DFT results

With r2SCAN on r2SCAN+rVV10 geometries, we obtain for an F atom (in FN; bonded to N, and to Mg of the surface) of reacted NF3 (split into FN (on Mg and O) and 2 × F (on Mg)) on clean MgO(100) (at a coverage of 0.71/nm²) (remark: other products may be lower; less sure, as electrons probably drifted into a level that the hole pulls down) a QTAIM charge of F in the presence of the core hole, including the hole's charge of 0.07 e and a number of electrons gained by the adsorbate on core-hole formation from Bader analysis, which overestimates the charge transfer of 0.37.
With r2SCAN on r2SCAN+rVV10 geometries, we obtain for an F atom (bonded to 2 Hf of the surface) of reacted NF3 (split into NO (with O from the slab, with no bond to the surface) and 3 × F (on Hf)) on HfO2(001) (monoclinic, fluorinated, bridging F: 7.6 nm⁻²) (at a coverage of 0.95/nm²) (remark: one of several forms of this termination; the surface is metastable, as it has a lower form; other products may be lower) a net Bader charge of the fluorine atom in the ground state of -0.72 e, a QTAIM charge of F in the presence of the core hole, including the hole's charge of 0.01 e and a number of electrons gained by the adsorbate on core-hole formation from Bader analysis, which overestimates the charge transfer of 0.25.
With r2SCAN on r2SCAN+rVV10 geometries, we obtain for an F atom (bonded to Ti; one of 4 alike) of intact adsorbed TiF4 on (101) face of alpha-cristobalite SiO2 with 2.4 O-bound trimethylsilyl groups and 2.4 OH groups per square nanometre (at a coverage of 0.61/nm²) (remark: one of several forms of this termination) a net Bader charge of the fluorine atom in the ground state of -0.63 e, a QTAIM charge of F in the presence of the core hole, including the hole's charge of 0.04 e, a number of electrons gained by the adsorbate on core-hole formation from Bader analysis, which overestimates the charge transfer of 0.13 and a difference between the highest and lowest initial-state F 1s shifts of like atoms of 0.18 eV.
Calculations on an F atom (in C5H2F6O2; bonded to C; one of 6 alike) of reacted hexafluoroacetylacetone (enol) (inserted into a surface Ge-Si bond) on Si0.5Ge0.5(100), with OH on each dimer's Si and H on its Ge, on alternate sides of the row (coverage 0.82 per nm²) with r2SCAN on r2SCAN+rVV10 geometries (remark: one random arrangement of the alloy; other products may be lower) yield a net Bader charge of the fluorine atom in the ground state of -0.67 e, a QTAIM charge of F in the presence of the core hole, including the hole's charge of 0.07 e, a number of electrons gained by the adsorbate on core-hole formation from Bader analysis, which overestimates the charge transfer of 0.14 and a difference between the highest and lowest initial-state F 1s shifts of like atoms of 0.76 eV.
Calculations on F on S's site at the intrinsic stacking fault on (111) in cubic ZnS (F-43m) (defect charge of +1) with r²SCAN yield a Bader charge of F at the site nearest the fault plane of -0.80 e, a distance between fluorine and its closest atom, for F on the site nearest the fault plane of 2.189 angstrom, a QTAIM charge of F at a site remote from the fault of -0.80 e and a shortest interatomic distance to F at a site far from the fault of 2.052 angstrom.
With r2SCAN on r2SCAN+rVV10 geometries, we obtain for an F atom (bonded to Al of the surface) of intact adsorbed SF4 on bare α-Al2O3 (0001) substrate (at a coverage of 0.73/nm²) (remark: partly dissociated, with a bond stretched by over 18%; at best metastable, as a reacted form is lower; less sure, as electrons probably drifted into a level that the hole pulls down) a QTAIM charge of F in the presence of the core hole, including the hole's charge of -0.02 e and a number of electrons gained by the adsorbate on core-hole formation from Bader analysis, which overestimates the charge transfer of 0.28.
With r2SCAN on r2SCAN+rVV10 geometries, we obtain for an F atom (bonded to N of the surface) of reacted SF6 (split into F3S (on N), F (on N) and 2 × F (on Ga)) on clean GaN(10-10) (at a coverage of 1.01/nm²) (remark: other products may be lower; less sure, as electrons probably drifted into a level that the hole pulls down) a QTAIM charge of F in the presence of the core hole, including the hole's charge of 0.12 e and a number of electrons gained by the adsorbate on core-hole formation from Bader analysis, which overestimates the charge transfer of 0.41.
Calculations on an F atom (bonded to S; one of 5 alike) of intact adsorbed SF6 on clean β-Si3N4(0001) surface (at a coverage of 0.67/nm²) with r2SCAN on r2SCAN+rVV10 geometries (remark: the surface is metastable, as it has a lower form; at best metastable, as a reacted form is lower) yield a net Bader charge of the fluorine atom in the ground state of -0.66 e and a difference between the highest and lowest initial-state F 1s shifts of like atoms of 0.21 eV.